formula & space group & system & functional & result \\
\hline
LiCaGaAs2 & P3m1 & - & GGA-PBEsol & length of lattice vector a 4.158 Å; unit-cell parameter c 6.948 Å; calculated density 4.256 g/cc; mean nearest-neighbour distance 2.564 Å; shortest bond length from Ca to its first coordination sphere 2.874 Å; longest Ca–X distance (X = first-shell neighbor) 3.340 Å \\
In3Ag5S4 & Cm & - & AM05 & calculated bandgap 0.0 eV \\
Ti4C3 & R3m & +2% uniaxial strain along [0001] & MACE-MPA-0 (machine-learned potential) & energy difference ΔE with respect to the unstrained lattice 3.616 meV per atom; σ (uniaxial, tension positive) 4.815 GPa \\
V2TaNbO8 & Immm & +0.8% uniaxial strain along [001] & GGA-PBE & average volume per atom 11 Å³/atom \\